Calculated properties

rhombohedral NiHfO3 (R-3), spins ferromagnetic; DFT (PBE); largest spin moment on one atom: 1.578 μB
SnBeS2 (Cm); PBE+D3(BJ); transverse speed of sound in a polycrystal: 2.139 km/s; elastic Debye temperature: 261.5 K
cubic CuCoNi2 (F-43m); DFT (PBEsol); formation energy: 0.16 eV/atom
tetragonal TiNbCo6 (P4/mmm); DFT (PBE); density: 8.655 g/cm³; mean distance to the nearest neighbour: 2.543 Å; lattice constant a: 3.622 Å; lattice constant c: 7.231 Å; mean distance from the Nb site to its 12 nearest neighbours: 2.574 Å
orthorhombic K2Co2Zn4O7 (Pnnm); DFT (r2SCAN); magnetic moment: 0.00 μB/atom
tetragonal LaNbO4 (P-4m2); DFT (PBEsol); hole mass (harmonic mean over directions): 8.442 m_e
tetragonal Na2Zn2CSe (P4mm), +2.4% uniaxial strain along [001]; PET-OMat-S (machine-learned potential); volume: 18.8 Å³/atom
rhombohedral KLaO2 (R-3m), on the lattice of KGdO2; DFT (r2SCAN); theoretical band gap: 3.83 eV
monoclinic AgP2 (P21/c); DFT (PBEsol); shortest distance from Ag to its first shell of neighbours: 2.458 Å; longest distance from Ag to its first shell of neighbours: 2.786 Å
tetragonal Sr2GaPN4 (P4mm); PET-OMat-S (machine-learned potential); volume: 13.6 Å³/atom
Au3Pd2Cu2Al2 (P3m1); WC; density of states within about 0.2 eV of the Fermi level: 0.344 states/eV per atom
tetragonal CrReO6 (P4/mmm), at 5 GPa; DFT (PBEsol); density of states at the Fermi level: 0.293 states/eV per atom